DFT (PBE) gives a (010)-oriented surface of Al2LiNaO4 in C2/m (t_film = 7.1 Å) an electron affinity (EA) of 2.10 eV.

HSE06@PBE predicts that the (100) surface of In2Ga3As5 in C2 (18.5 Å film) has an electron affinity (EA) of 3.66 eV.